Computed values

- AlCu3O6 in Ia-3: r2SCAN theoretical smallest direct band-gap energy E_g,dir 0.43 eV
- In2SnO5 in Cc: r2SCAN+rVV10 theoretical smallest direct band-gap energy E_g,dir 1.84 eV
- NiY3BSe7 in P63: HSE06 theoretical smallest direct band-gap energy E_g,dir 2.22 eV
- ordered Sn0.25Ge0.75O2 in Immm: HSE06 theoretical smallest direct band-gap energy E_g,dir 3.28 eV
- BiSc3O6 in Pbcm: r2SCAN+rVV10 theoretical smallest direct band-gap energy E_g,dir 4.08 eV
- Mn2GeO4 in Pnma: HSE06 theoretical smallest direct band-gap energy E_g,dir 2.86 eV, theoretical E_gap with SO coupling 2.84 eV
- MnMoO(PO4) in C2/c: HSE06 theoretical smallest direct band-gap energy E_g,dir 3.17 eV, theoretical E_gap with SO coupling 2.55 eV
- Ti2Rb4NH2OF15 in P1: HSE06 theoretical smallest direct band-gap energy E_g,dir 5.01 eV
- MnNi4MgO7 in C2/m: HSE06 theoretical smallest direct band-gap energy E_g,dir 2.95 eV, crystal density 5.70 g/cm³
- In2Ni2O5 in P-1: r2SCAN+U theoretical smallest direct band-gap energy E_g,dir 1.72 eV
- GaFe2Rb3O6 in P21: HSE06 theoretical smallest direct band-gap energy E_g,dir 4.49 eV
- VZnN2 in Pna21: r2SCANh theoretical smallest direct band-gap energy E_g,dir 0.61 eV, crystal density 5.21 g/cm³, formation energy with respect to competing phases 83 meV per atom